First-principles data

Within GGA-PBE, TaNb3Se8 (space group Cmmm) (remark: doubtful: it includes the strain energy of another functional's geometry) is found to have a formation enthalpy of -0.62 eV atom⁻¹.